Simulation summary

As measured, RuSi (Pm-3m) has a density of 8.5 g/cm³ (β, B2). According to DFT-r2SCAN, CsCl-type ruthenium monosilicide [Pm-3m] has a shear modulus G of 119 GPa, a tensile modulus of 313 GPa, a Poisson's ratio of 0.31, a ρ of 8.67 g cm⁻³, a bulk modulus of 281 GPa and an A^U of 1.0.

According to DFT-r2SCAN, HfTiPd14 [P4/mmm] has an avg. Bader vol. (Hf) of 11.9 Å^3, an avg. Bader vol. (Ti) of 9.5 Å^3 and an avg. Bader vol. (Pd) of 15.8 Å^3.

According to DFT-r2SCAN, Sc8AsP3Te3 [R-3m] has a number of electrons in occupied 3p states per P atom of 4.1, a barycentre of the filled part of the P 3p band referenced to the Fermi energy of -3.53 eV, a number of electrons in occupied 5s states per Te atom of 1.7, a barycentre of the filled part of the Te 5s band referenced to the Fermi energy of -12.33 eV, a number of electrons in occupied 5p states per Te atom of 4.7 and a barycentre of the filled part of the Te 5p band referenced to the Fermi energy of -3.93 eV.

According to DFT-r2SCAN, Fe2Zr3Sc2 [C2/m] (remark: metallic, and in good metals electrons carry most of the heat) has a B/G of 2.38, a longitudinal sound velocity of 4.87 km s⁻¹, a vt of 2.52 km s⁻¹, a mean sound velocity vm of 2.83 km s⁻¹, a Debye temperature of 311 K and a minimum lattice thermal conductivity of 0.75 W/(m·K).